formula  symmetry  functional  energy of mixing from WMoS2Se2 and NbMoS2Se2 in the P-6m2 structure [meV/atom]
NbW2Mo3S6Se6  P-62m  rev-vdW-DF2  -7.766